DFT results

## ordered Li₂Mg₁.₅Hg₀.₅HfO₅ in C2
DFT-r2SCAN results
volumetric mass density: 6.55 g cm⁻³
formation energy with respect to competing phases: 69 meV atom⁻¹
cohesive energy: 5.32 eV per atom

## Zr₂W₃B₃ in P2₁/m
DFT-r2SCAN results
volumetric mass density: 12.11 g cm⁻³
formation energy with respect to competing phases: 91 meV atom⁻¹
cohesive energy: 7.26 eV per atom
D(E_F): 0.25 per eV per atom

## Ba2AgC in Cmce
DFT-r2SCAN results
volumetric mass density: 5.05 g cm⁻³
formation energy with respect to competing phases: 12 meV atom⁻¹
cohesive energy: 3.82 eV per atom
D(E_F): 0.56 per eV per atom

## Fe₂IrBe in Imma
revTPSS results
volumetric mass density: 11.57 g cm⁻³
D(E_F): 0.82 per eV per atom

## Sn₄As₂Se in P-3m1
r2SCAN+rVV10 results
volumetric mass density: 6.64 g cm⁻³
formation energy with respect to competing phases: 47 meV atom⁻¹
cohesive energy: 3.39 eV per atom
D(E_F): 0.42 per eV per atom

## CoIr in P-6m2
DFT-r2SCAN results
volumetric mass density: 16.17 g cm⁻³
formation energy with respect to competing phases: 11 meV atom⁻¹
cohesive energy: 5.91 eV per atom
D(E_F): 0.72 per eV per atom

## Ba₂SnMo₂N₄ in I4/mmm
DFT-r2SCAN results
volumetric mass density: 6.42 g cm⁻³
formation energy with respect to competing phases: 238 meV atom⁻¹
cohesive energy: 4.78 eV per atom
D(E_F): 0.37 per eV per atom

## Co₆GaGe in P-6m2
DFT-r2SCAN results
volumetric mass density: 9.03 g cm⁻³
formation energy with respect to competing phases: 95 meV atom⁻¹
cohesive energy: 4.36 eV per atom
D(E_F): 0.73 per eV per atom

## KNbTe₂ in R-3m
DFT-r2SCAN results
volumetric mass density: 5.22 g cm⁻³
formation energy with respect to competing phases: 136 meV atom⁻¹
cohesive energy: 3.67 eV per atom
D(E_F): 0.38 per eV per atom

## Ni₂Cu₉P₄ in I4/m, spin-unpolarized
r2SCAN+rVV10 results
volumetric mass density: 6.94 g cm⁻³
cohesive energy: 4.14 eV per atom
D(E_F): 0.41 per eV per atom

## CaFe₂ScN₃ in P-4m2
DFT-r2SCAN results
volumetric mass density: 4.28 g cm⁻³
formation energy with respect to competing phases: 57 meV atom⁻¹
cohesive energy: 5.22 eV per atom

## Lu₂SnO₄ in C2/c
r2SCAN+rVV10 results
volumetric mass density: 8.32 g cm⁻³
formation energy with respect to competing phases: 147 meV atom⁻¹
cohesive energy: 6.51 eV per atom

## Sr3NiPd5 in P-3m1
DFT-r2SCAN results
volumetric mass density: 8.03 g cm⁻³
formation energy with respect to competing phases: 40 meV atom⁻¹
cohesive energy: 3.93 eV per atom
D(E_F): 0.47 per eV per atom

## CuMoS2 in P21/c
r2SCAN+rVV10 results
volumetric mass density: 5.71 g cm⁻³
formation energy with respect to competing phases: 74 meV atom⁻¹
cohesive energy: 4.74 eV per atom
D(E_F): 0.14 per eV per atom

## WB₂ in R-3m
DFT-r2SCAN results
volumetric mass density: 11.92 g cm⁻³
cohesive energy: 7.13 eV per atom
D(E_F): 0.107 per eV per atom
expt.: WB2 (hexagonal): density = 12.75 g/cm³

## YMnTe₃ in Cmcm
HSE06+D3 results
volumetric mass density: 6.71 g cm⁻³